First-principles data

## yttrium bismuth telluride (Y8Bi7Te9) (space group Pmm2)
r2SCAN+rVV10 results
bulk modulus B0: 63 GPa

## Mo-Ga-Al compound MoGaAl (space group Cmcm)
DFT-r2SCAN results
modulus of elasticity in shear: 104 GPa
Young's modulus: 256 GPa

## O16Sc4SiV3 (space group C222)
r2SCAN+U results
bulk modulus B0: 164 GPa

## Be2S4Si (space group I-4)
r2SCAN+rVV10 results
bulk modulus B0: 73 GPa

## BaBi4CsO18Rb5Zr4 (space group P3m1)
DFT-r2SCAN results
average volume per atom: 18 Å³/atom

## iron nickel nitride (FeNi4N) (space group Cmmm)
DFT-r2SCAN results
remark: the magnetic order is undecided
maximum local magnetic moment: 3.29 Bohr magnetons
magnetic polarization J: 0.00 T
magnitude of the spin polarization at the Fermi level: 0.00 %
min(E_non-FM) − EFM: -3 meV per magnetic atom

## silver gallium aluminum telluride (Ag4Ga3AlTe8) (space group P-4), H at an interstitial site (H_i)
r2SCAN+rVV10, against HSE06's band edges results
EC − ED: 0.72 eV
acceptor ionization energy ΔEA from the valence band edge: 0.70 eV
trap depth of the deepest defect level, relative to the nearest band edge: 0.70 eV
defect formation energy of interstitial hydrogen in the +1 charge state for EF at the top of the valence band: 1.20 eV

## rhodium titanium vanadium sulfide (RhTi3V4S14) (space group P1)
DFT-r2SCAN results
remark: the magnetic order is undecided
maximum local magnetic moment: 1.79 Bohr magnetons
magnetic polarization J: 0.20 T
min(E_non-FM) − EFM: 3 meV per magnetic atom

## Ca5ClIIr2 (space group I4/mcm)
DFT-r2SCAN results
modulus of elasticity in shear: 12 GPa
Young's modulus: 32 GPa

## sodium gadolinium ruthenium silicide (NaGdRu3Si3) (space group P4/nmm)
DFT-r2SCAN results
density ρ: 6.68 g cm⁻³
ΔE vs. competing phases: 18 meV/atom
cohesive energy of the solid: 5.48 eV per atom
electronic DOS g(EF): 0.24 per eV per atom

## thallium tantalum fluoride (TlTaF6) (space group R-3), (11-20)-oriented surface
DFT-r2SCAN results
H2O adsorption energy with the functional used in this calculation: -0.42 eV

## Ba8FO47Ta15Tc (space group P1)
DFT-r2SCAN results
average volume per atom: 16 Å³/atom